DFT results

DD-PBE0 on HSE06 geometries run on monoclinic hafnium oxide (P2_1/c), nearest-neighbor Nb_Hf–V_O pair, charge -3, spin 1, on the O site with 3 Hf at a mean 2.08 Å, about C1 symmetry, nucleus: Hf with 6 O at 2.06 to 2.36 Å, 2.87 Å from the atom with the most spin (remark: hardly checked against measurements for such a metal; the ground state is unsure; the isotropic part lacks core polarization) finished: isotropic hyperfine coupling constant of ¹⁷⁷Hf = -2.74 MHz, ¹⁷⁷Hf dipolar HFC A_dip (A∥ = A_iso + 2A_dip) = 1.70 MHz